Computed values

* Nb6VGe [Pm-3], (211) surface: DFT-r2SCAN surface energy per unit area 2.33 J m-2
* (10-1) CdBr3Cl2 surface [P-1]: r²SCAN+rVV10 surface energy per unit area 0.19 J m-2